First-principles data

At the DFT (r2SCAN) level, an H atom (neighbours Zn at 1.63 Å (which has 3 O), Zn at 2.13 Å (4 O), In at 2.21 Å (4 O); nearest O at 2.75 and 3.02 Å) at an O vacancy holding two H (charge +2; as one H on metal and a hydroxyl; the missing O was bonded to 2 In and 2 Zn; nearest metals Zn at 1.9 Å, Zn at 2.0 Å, In at 2.3 Å, In at 2.7 Å and Ga at 3.5 Å) in amorphous InGaZnO4 of low density (5.24 g/cm³) (remark: such values missed their lab check, which had only other elements; a learned potential made the glass) shows a NQCC C_Q for ²H of 0.056 MHz and a quadrupolar asymmetry parameter η_Q of 0.34.